Q: What does DFT (r2SCAN) give for BaMnSO in P21/m?
A: The cell volume per atom is 20.2 Å³ per atom.